First-principles data

SiO₂ on biaxially strained Si₀.₇₅Ge₀.₂₅(110) (in-plane lattice constant of Si), Si dangling bond (backed by three Si, a centre of the Pb family) with added O near the interface, within Si₀.₇₅Ge₀.₂₅, 0.8 Å from interface no. 2 by HSE (remark: one site in one model; the site was built around H, so may be tight; a lower structure may be missing; the passivant also bonds to other atoms; the defect moves or rebonds away from this site; not checked against measurements) => ΔE(passivation) with O₂ molecules as the source or sink of atoms, for εF at midgap in Si₀.₇₅Ge₀.₂₅ (negative values exothermic) -3.02 eV, passivation reaction energy (negative if exothermic) from H2O, releasing H2 (Fermi level at mid-gap of Si0.75Ge0.25) -0.40 eV
As dangling bond backed by one each of As, Ga and In, with an O atom added, near the interface of Al₂O₃ on As-terminated In₀.₅Ga₀.₅As(001), 0.9 Å below the upper Al₂O₃/As-terminated In₀.₅Ga₀.₅As(001) interface (interface 1), in the In₀.₅Ga₀.₅As by HSE (remark: one site in one model; the site was built around H, so may be tight; a lower structure may be missing; the passivant also bonds to other atoms; not checked against measurements) => ΔE(passivation) with O₂ molecules as the source or sink of atoms, for εF at midgap in In₀.₅Ga₀.₅As (negative values exothermic) -2.74 eV, passivation reaction energy (negative if exothermic) from H2O, releasing H2 (Fermi level at mid-gap of In0.5Ga0.5As) -0.13 eV
regular Si–Si bond with an extra O near the interface of SiO₂ on Si₀.₂₅Ge₀.₇₅(001) at its own relaxed lattice constant, within Si₀.₂₅Ge₀.₇₅, 0.7 Å from interface no. 2 by HISS (remark: one site in one model; not checked against measurements) => ΔE(passivation) with O₂ molecules as the source or sink of atoms, for εF at midgap in Si₀.₂₅Ge₀.₇₅ (negative values exothermic) -4.47 eV, passivation reaction energy (negative if exothermic) from H2O, releasing H2 (Fermi level at mid-gap of Si0.25Ge0.75) -1.71 eV